Compound, Space group, System, Method, Remark, Result
Ga2TeSe4, I4/m, Se-site Sb, r2SCAN+rVV10 with HSE06 band edges, -, acceptor level (−/0) above Ev 0.54 eV; acceptor level (−/0) below Ec 1.66 eV
CdLu2S4(100), Fd-3m, "outermost layer half a plane of Cd, subsurface 2 S, from the bulk band edges", r²SCAN, -, ionization potential (IP) 6.03 eV
Tl3PS4(010), Pnma, "outermost layer Tl, subsurface S, from the bulk band edges", HSE, -, ionization potential (IP) 5.24 eV
PdGeF6(10-11), R-3, "outermost layer half a plane of Pd, subsurface F, from the bulk band edges", r²SCAN, -, CBM depth below vacuum 6.87 eV
ScSiSe3, R-3, "Se-site Sb, at the chemical potential limit most favorable to the defect", r2SCAN+rVV10 with HSE06 band edges, further charges may be stable, ΔEf(q = +3) with the Fermi energy at the VBM 0.42 eV; ΔEf(q = +2) with the Fermi energy at the VBM 0.81 eV; ΔEf(q = +1) with the Fermi energy at the VBM 1.10 eV; ΔEf(q = 0) with the Fermi energy at the VBM 1.91 eV; ΔEf(q = -1) with the Fermi energy at the VBM 3.21 eV
Ge, Fd-3m, "In hopping between interstitial positions, diamond-cubic, +1 charge state", HSE, -, ΔEm for 3D migration 1.34 eV
zircon-type YAsO4, -, As interstitial, DD-RSH-CAM, -, donor level (0/+) above Ev 5.32 eV; donor level (0/+) below Ec 2.83 eV; acceptor level (−/0) above Ev 6.24 eV; acceptor level (−/0) below Ec 1.91 eV; transition level (3−/−) above Ev 6.61 eV; transition level (3−/−) below Ec 1.54 eV
SiO2, -, "C migration by the vacancy mechanism, α-quartz, on O's site, paired with a vacancy of O, charge 0, unpaired electrons: 2", RPA+ on r2SCAN's orbitals, The r2SCAN search in the smaller supercell gave a path whose top lies 0.2 eV above this path's highest saddle in that same cell; this method missed its lab check, ΔEm for three-dimensional migration 4.59 eV
BaB2Se6, Cmce, "P on Se's site, site 16g at 0.21 0.19 0.59, in the growth that favours it most", r2SCAN with HSE06 band edges, -, ΔEf(q = +1) with the Fermi energy at the VBM 1.12 eV; ΔEf(q = 0) with the Fermi energy at the VBM 1.86 eV; ΔEf(q = -1) with the Fermi energy at the VBM 3.00 eV
Cs2MnBr4, Pnma, "(100) surface, ending in Cs over Br and Cs, from the bulk band edges", HSE, -, ionization potential (IP) 5.67 eV
tetragonal β-Bi2O3, -, "O-site Cl, Wyckoff position 8e at (0.18, 0.21, 0.55)", HSE, -, donor level (0/+) above Ev 2.68 eV; donor level (0/+) below Ec 0.00 eV
AlInSb2(001), I-42d, "outermost layer half a plane of Sb, subsurface InAl", r2SCAN+rVV10, -, specific surface energy 0.89 J m⁻²
Nb2O3(21-34), R-3, "outermost layer Nb2O3, subsurface Nb2O3, from the bulk band edges", r²SCAN, -, ionization potential (IP) 3.20 eV
ZnCd2S3, Imm2, Cd-site Er, r2SCAN with HSE06 band edges, 4f levels left out, donor level (0/+) above Ev 2.34 eV; donor level (0/+) below Ec 0.03 eV
Mg2SiSe4, Pnma, "Si on Mg's site, site 4a at 0 0 0, in the growth that favours it most", r2SCAN with HSE06 band edges, -, defect formation energy at mid-gap 1.53 eV
Zr0.25Ta0.75Ir3, Pm-3m, random-alloy phase, r²SCAN, -, energy of mixing -9.0 meV atom⁻¹; Ω (regular solution model) -0.192 eV per shared site; ρ 20.39 g/cc; departure of the cell volume from Vegard's law (positive if larger) 0.0 %